Experiment gives ZnO (P63mc) an ionisation energy of 7.47 eV. The (001) surface of rock-salt ZnO (space group Fm-3m) (14.9 Å film) was studied in GGA-PBEsol, where its ionisation energy equals 5.17 eV.
Within GGA-PBE, MoTiN(110) (space group I4$_1$md) (5.9 Å thin film) is found to have a density of states within about 0.2 eV of the Fermi energy of 0.953 states/eV per atom.
ordered Al$_{0.75}$In$_{0.25}$N (space group P$\bar{4}$3m) was studied in MACE-MPA-0 (machine-learned potential), where its S-wave velocity of the polycrystalline material equals 4.726 km s⁻¹ and its θ$_D$^el equals 688.0 K.
Within GGA-PBEsol, a (001)-oriented surface of YN (yttrium nitride) (space group Fm$\bar{3}$m) (7.2 Å thin film) is found to have an electron affinity (EA) of 2.99 eV.
Cd$_3$TeS$_2$ (space group Cmc2$_1$) was studied in GGA-PBEsol (remark: doubtful), where its ε$_∞$ (isotropic average) equals 7.285 and its n$_∞$ (orientational average) equals 2.699.
Within LDA, ScHfN$_2$ (space group P4/mmm) is found to have a density of states within about 0.4 eV of the Fermi energy of 0.197 states/eV per atom and a max. Γ phonon freq. (computed cell) of 533.6 cm-1.
A neutral Zr vacancy in HfZrCN (space group R3m) (28-atom cell, from the pure elements) was studied in PW91 (remark: doubtful: it includes the strain energy of another functional's geometry), where its ΔE$_f$ equals 5.01 eV.
Within GGA-PBE, ordered In$_{0.6}$Ga$_{0.4}$As(010) (space group Cm) (4.2 Å thin film) is found to have an ionisation energy of 5.14 eV.